Calculated properties

DFT (r2SCAN) run on wurtzite GaN [P63mc], interstitial Na, charge +1 finished: on-site IFC of Na (softest axis) = 11.9 eV/Å², on-site force constant of Na along the intermediate principal axis = 17.4 eV/Å², largest eigenvalue of the on-site force-constant matrix of Na = 17.4 eV/Å²
PBEsol on r2SCAN+rVV10 geometries run on isolated slab with 6 metal-atom layers built from bulk Fm-3m ZrO₂ in the (100) orientation, adsorbate density 1 H₂O/26 Å² on each face (remark: not checked against measurements; the film left that phase as it relaxed, and what it became depends on the search; sensitive to the arrangement of H) finished: size of the vacuum-level shift from one face to the other = 0.00 eV
rev-vdW-DF2 on r2SCAN+rVV10 geometries run on amorphous phase of Nb₂O₅, one triplet O2 molecule, lowest-energy site in one cell, centered 1.17 Å from the nearest atom of the pristine glass, shortest O–O contact 2.67 Å (remark: not checked against measurements; a learned potential made the glass; bonds of the glass change; the search can miss sites where the gas takes an electron or reacts; counted from a lower form of the glass) finished: E_sol (vs. free gas, < 0 if bound) = 0.04 eV
hybrid DFT (HSE06) run on ordered Hf₀.₅Zr₀.₅O₂ [Pc], F–La defect pair (F_O–La_Hf), polar orthorhombic phase, Hf and Zr in alternate (001) planes, charge -1, spin 1/2, on the O site with 1 Hf and 2 Zr at a mean 2.11 Å, about C1 symmetry, nucleus: Zr with 7 O at 2.07 to 2.21 Å, 3.31 Å from the atom with the most spin finished: Voronoi spin population of the atom = 0.091 electrons, s-projected spin magnetization within the atom's PAW sphere = 0.005 electrons, atomic d spin population ρd (PAW sphere) = 0.063 electrons, f-electron spin density integrated over the atomic PAW sphere = 0.001 electrons
r2SCAN with half a core hole run on amorphous phase of In-Ga-Zn-O with 1:1:2 cation stoichiometry, O atom (neighbours Zn at 1.87 Å (which has 3 O), Zn at 1.96 Å (4 O), Zn at 1.97 Å (5 O), In at 2.26 Å (5 O); 2.96 Å from the defect) at an O vacancy (charge +2; the missing O was bonded to 1 Ga and 2 Zn; nearest metals Zn at 2.4 Å, Zn at 2.5 Å, Ga at 3.0 Å, Zn at 3.1 Å and Ga at 3.3 Å), 1 eV smearing, energy calibration from the experimental ZnO peak position (remark: such values missed their lab check; a learned potential made the glass) finished: O K-edge XANES onset energy at σ = 0.25 Mb = 531.69 eV, normalized first moment of the O K-edge XAS spectrum over 528–548 eV = 539.11 eV, O K-edge XAS peak position (1st of 4 peaks) = 535.8 eV, O K-edge photoabsorption peak location (no. 2 of 4) = 539.4 eV, O K-edge XANES peak position (peak 3 of 4) = 544.1 eV, photon energy of the 4th of 4 absorption maxima at the oxygen K edge = 547.5 eV
DFT (r2SCAN) run on cubic carborundum [F4̄3m], N_C at the C core of the 90° Shockley partial dislocation, Burgers vector 1/6⟨112⟩, line along ⟨110⟩, glide plane (111), core structure: glide set, with the double-period reconstruction, one defect per 12.3 Å of line finished: nearest-neighbor distance of N at the dislocation core, charge state +1 = 1.82 Å, Löwdin charge on N at the dislocation core in charge state +1 = -0.88 e, distance of the lowest-energy site from the dislocation core centre, charge state +1 = 3.1 Å, excess Voronoi volume, in the undecorated dislocation core, of the lowest-energy site for defect charge +1 = -8.1 %
r2SCAN ΔSCF on r2SCAN+rVV10 geometries run on uncovered (110) face of molybdenum, C atom (in C8H24N4Ta; bonded to 3 H and N; one of 8 alike) of reacted Ta(NMe2)5 (split into C8H24N4Ta (on Mo) and C2H6N (on Mo)), θ = 0.89 nm⁻² (remark: not checked against measurements; other products may be lower; the hole is probably overscreened in this small cell; a charge-transfer final state, so the main line may lie higher) finished: C 1s binding energy plus the adsorbate-free surface's work function, minus the 1s binding energy of C bonded to 3 H and N in gas-phase Ta(NMe2)5 = 0.05 eV
LAK on r2SCAN geometries run on amorphous indium gallium oxide with an atomic In:Ga ratio of 1:5, O atom (bonded to 3 Ga; 3.30 Å from the defect) at an O vacancy holding two H (charge 0; as two H on metals; the missing O was bonded to 3 Ga; nearest metals Ga at 2.0 Å, Ga at 2.1 Å, Ga at 2.5 Å, Ga at 3.4 Å and In at 3.5 Å) (remark: such values missed their lab check; a learned potential made the glass) finished: ¹⁷O quadrupolar coupling constant C_Q = 6.28 MHz
RPBE//rev-vdW-DF2 run on reaction Ru(C2H5)Cp(CO)2* → Ru(CH3CH)Cp(CO)2* + H* on Ru(10-15) precovered with 1.8 (Cp) per nm², slab cell with a surface area of 1.69 nm² (remark: the barrier may be far too high, as the path may not begin at the reactant's lowest pose; it binds differently on the clean surface) finished: transition-state destabilization relative to the clean surface, both energies referenced to the gas (positive = less stable) = 0.30 eV
HISS run on rutile tin(IV) oxide [P4₂/mnm], Al substitutional on Sn, net spin moment: 2 μB for charge +1, 1 μB for charge 0 (remark: this method missed its lab check) finished: trap level Et − Ev (1+/0) = 0.97 eV, trap depth Ec − Et (1+/0) = 3.08 eV
r2SCAN+rVV10 run on a-SiO₂ carrying 2.1 trimethylsilyloxy groups and 2.1 OH per square nanometre, C atom (in C5H8O2; bonded to O and 2 C, and to C of the surface) of reacted acetylacetone (enol) (turned into C6H11O2 (with CH3 from the slab, on Si)), θ = 0.69 nm⁻² (remark: one small patch, and a learned potential made the glass; the surface is metastable, as it has a lower form; other products may be lower) finished: C-O bond distance = 1.46 Å, shortest C–C bond = 1.51 Å, longest C–C bond length = 1.53 Å, carbon–carbon bond length to the surface = 1.52 Å, vertical distance above the highest heavy atom of the adsorbate-free surface = 0.6 Å
hybrid DFT (HSE06) run on bixbyite In2O3 [Ia-3], Se on O's site, charge +4, Se relaxed off the site, like an interstitial beside a vacancy finished: length of each of the 2 shortest Se–O contacts, counting neighbors of Se and of its unrelaxed position = 1.76 Å, spring constant for stretching between selenium and each of the 2 closest oxygen atoms adjacent to it or to its initial position = 21.3 eV/Å², shortest Se–In distance among the neighbors of Se and of its initial site = 2.63 Å, Se–In bond-stretching force constant (closest In atom among the neighbours of Se and of its original site) = 6.4 eV/Å², 2nd shortest Se–In distance, counting neighbors of Se and of its unrelaxed position = 3.03 Å, Se–In stretching force constant for the 2nd nearest In atom among the neighbors of Se and of its initial site = 2.0 eV/Å²
DFT (r2SCAN) run on Cu substituting for Al at the coincidence interface of Al-terminated θ-CuAl2(001) with Ta-terminated WC-type TaN(0001), one antisite atom per 1.08 nm², matched at 3:15 surface cells, rotated by 15°, TaN strained by 0.1% and -3.7% (remark: not checked against measurements; an idealized interface, with no sites tried inside the TaN) finished: lowest segregation energy, referenced to a substitutional site in bulk CuAl₂ (negative values favour segregation) = -0.51 eV
rev-vdW-DF2 run on Cu(dmap)2 adsorbed on Al-terminated θ-CuAl2(001) precovered with 2.7 C2H5 per nm², 1.83 nm² cell, dmap: 1-dimethylamino-2-propoxide (remark: the surface itself rearranges; an adsorbed state may be short-lived) finished: longest C-N bond length in the adsorbate = 1.49 Å, Cu–N bond distance in the adsorbate = 2.07 Å
rev-vdW-DF2 run on bare α-Al2O3(0001), ordered monolayer of the carboxylic acid C7HF5O2 (R-COOH → RCOO* + H*, R = pentafluorophenyl, H* on a surface anion) (remark: this kind of calculation missed its lab check; at one density or more, a surface atom has sunk, which raises the work function, and another form may be as low) finished: most favourable monolayer density in terms of energy per molecule (of 2.04, 2.56 and 3.41) = 2.04 molecules/nm²
HSE06 on r2SCAN+rVV10 geometries run on zinc blende AlN with Li on 4.17% of the cation sites and P on 4.17% of the cation sites, stress-free, one quasi-random Al44Li2P2N48 cell (remark: not checked against measurements) finished: total energy difference with respect to the wurtzite phase = 81.1 meV per formula unit
r2SCAN+rVV10 run on S adatom on a freestanding 1T-phase PtSe₂ monolayer (remark: the carrier is lower when delocalised; such values missed their lab check) finished: trap level Et − Ev (0/1-) = 2.16 eV, trap depth Ec − Et (0/1-) = -0.59 eV, defect level ε(0/-1) with respect to the vacuum level = -3.79 eV
CCSD(T)//ωB97X-D3(BJ) run on gas-phase ion-pair formation e⁻ + BCl3(NMe3) → BCl2(NMe3)⁺ + Cl⁻ + e⁻ (remark: not checked against measurements) finished: Eth (thermochemical, 0 K) = 6.58 eV
r2SCAN+rVV10 run on α-In₂Se₃-type monolayer of AlInTe₃ (Te-Al-Te-In-Te from the bottom), fixed-lattice homogeneous reversal starting from fourfold metal below and sixfold above, s the path length over all atoms, polar form whose fourfold metal lies below (remark: not checked against measurements) finished: electrostatic potential difference Δφ at reaction coordinate s = 5.06 Å, vacuum above minus below = 1.18 V
rev-vdW-DF2 run on Zn substituted for one Ta atom 3.7 Å beneath the N-terminated (101̄1) surface of ε-TaN finished: height h of Zn above the top atoms of the bare surface = -3.66 Å, Zn off-centering distance = 0.06 Å, shortest Zn–N distance = 2.18 Å, partial charge on Zn from Bader analysis = 1.06 e, largest atomic displacement in the host lattice = 0.13 Å
DFT (PBEsol) run on rock-salt CaO with 2 Zn for Ca in 16 formula units, one quasi-random cell, stress-free, space group Fmm2, pseudocubic axes a ≤ b ≤ c, single domain at 0 K and fixed strain (remark: the same calculation in r2SCAN+rVV10 missed its lab check; functionals disagree on whether it's polar; the cell is polar, so this may be a frozen ferroelectric's response) finished: lowest principal value of the static dielectric constant κ = 23.3, intermediate principal static relative permittivity = 43.0, maximum principal static relative permittivity = 55.1
hybrid DFT (HSE06) run on sinoite (disilicon dinitride oxide), Al–O defect pair (Al_Si–O_N), lowest-energy configuration for each charge state (remark: the supercell may bias an open shell's anisotropy; a charge isn't stable at this strain; not checked against measurements) finished: Fermi level above EV at which the stable charge state changes between +1 and 0, with +2% biaxial strain in the (001) plane = -0.003 eV
ωB97M-V//ωB97X-D3(BJ) run on the gas-phase oxidative addition IrCl(CO)2 + CH4 → IrH(CH3)Cl(CO)2 finished: Eckart tunneling correction factor for the highest transition state at 100 °C = 1.8, Eckart tunneling correction factor for the highest transition state at 200 °C = 1.4, Eckart tunneling correction factor for the highest transition state at 300 °C = 1.3, Eckart tunneling correction factor for the highest transition state at 400 °C = 1.2
ωB97M-V/C-PCM//B3LYP-D4 run on aqueous cleavage of the B-N bond of B(NH₂)(OH)-NHB(NH₂)₂ (a cluster model of boron nitride) by water, assisted by H₃PO₄, 3 additional explicit water molecules, 1 M etchant, associative mechanism (remark: this method missed its lab check; probably overstates the barrier, as another protonated group would leave first) finished: Gibbs free energy of activation ΔG‡ at 25 °C for the greatest climb from the reactants or any previously reached minimum = 55.5 kJ/mol, per-bond log10 TST rate (rate in s⁻¹) for 1 M etchant at T = 25 °C = 3.1
PBEsol ΔSCF on HSE06 geometries run on SiO2 on the polar faces of 4H-SiC, Si atom (bonded to 3 C at 2.13 to 2.18 Å and 3 Si at 2.49 to 2.56 Å; 1.2 Å from the defect's centre; 3.4 Å into the 4H-SiC from the interface at the Si face (0001) of 4H-SiC) at a C vacancy (charge -2; 3.8 Å into the 4H-SiC from the interface at the Si face (0001) of 4H-SiC) in a stack (remark: atoms' shifts narrowly missed their lab check; one small model of the interface; the frozen core made Si's shifts 12% too large in test molecules) finished: Si 2p XPS chemical shift from the mean binding energy in the defect-free 4H-SiC interior = -1.20 eV, initial-state Si 2p CLS vs. the mean line of the defect-free 4H-SiC interior = -0.71 eV, Si 2p final-state shift with respect to the mean line in the interior of pristine 4H-SiC = -0.49 eV
rev-vdW-DF2 run on elementary step SiH₃N(CH₃)₂* → N(CH₃)₂* + SiH₃* over the Si termination of NiSi₂(111) in the presence of preadsorbed nickel (15.6 atoms/nm²), slab cell with a surface area of 1.15 nm² finished: breaking N-Si bond distance at the TS = 2.85 Å, magnitude of the imaginary frequency at the transition state in the rigid-slab approximation = 224 cm^-1, net Bader charge of the adsorbate at the transition state = -0.09 e, ZPE(TS) − ZPE(reactant state) = -0.07 eV
r2SCAN+rVV10 run on vacancy-compensated Pr-doped Pca2₁ Hf₀.₅Zr₀.₅O₂, Pr on 12.5% of cation sites and vacancies on 3.12% of O sites, fully relaxed, one Hf₁₄Zr₁₄Pr₄O₆₂ special quasirandom structure (SQS), single-domain, x_1 along the long axis and x_3 along P, with P referenced to fluorite (remark: not checked against measurements) finished: piezoelectric tensor component e33 = -1.09 C/m2, piezoelectric tensor component e31 = -0.50 C/m2, piezoelectric tensor component e32 = -1.23 C/m2, piezoelectric tensor component e15 = 0.14 C/m2, piezoelectric tensor component e24 = 0.70 C/m2
optB86b-vdW on r2SCAN geometries run on cubic ruthenium monosilicide [Pm3̄m], Sb substitutional on Si, element-rich limits at μi = μi(pure element) or where a vacancy formation energy reaches zero, other compounds neglected (remark: not checked against measurements) finished: solution energy of Sb under Ru-rich conditions, relative to bulk Sb = 2.18 eV, solution energy of Sb under Si-rich conditions, relative to bulk Sb = 2.78 eV
hybrid DFT (HSE06) run on cubic carbon [Fd3̄m], Al–B defect pair (Al_C–B_C), charge +1, spin 1/2, about Cs symmetry, nucleus: C with 3 C at 1.50 Å and 1 Al at 1.84 Å, with the most spin (remark: probably depends on the cell's size) finished: ¹³C hyperfine tensor eigenvalue with the smallest absolute value = 1.94 MHz, intermediate-magnitude principal value of the ¹³C hyperfine tensor = 2.19 MHz, largest-magnitude principal component of the carbon-13 HFC tensor = 90.5 MHz, core spin-polarisation contribution to the ¹³C Fermi contact term = -34.2 MHz
hybrid DFT (HSE06) run on zircon-type ZrSiO₄, F–H defect pair (F_O–Hᵢ), charge -1, spin 1/2, about C1 symmetry, nucleus: O with 1 Si at 1.61 Å and 2 Zr at 2.20 to 2.23 Å, 2.23 Å from the atom with the most spin (remark: the sign means little, as η is near 1) finished: ¹⁷O CQ = -2.67 MHz, electric field gradient asymmetry parameter = 0.96
HSE06 on r2SCAN geometries run on amorphous In-Ga-Zn oxide (In:Ga:Zn = 10:1:1), O atom (bonded to 3 In at 2.04 to 2.12 Å), defect-free, quenched sample 5 (remark: such values missed their lab check; a learned potential made the glass; the sign means little, as η is near 1) finished: ¹⁷O quadrupolar coupling constant C_Q = 3.61 MHz
rev-vdW-DF2 run on reaction Al(EtCp)* → Al* + (EtCp)* on Al/Ru-terminated RuAl(110) (remark: this method missed its lab check; the barrier may be too low, as DFT didn't follow the whole path; DFT didn't follow the whole path) finished: barrier height from the adsorbed reactant to the transition state = 0.54 eV, transition-state energy relative to the gas-phase reactant = -2.69 eV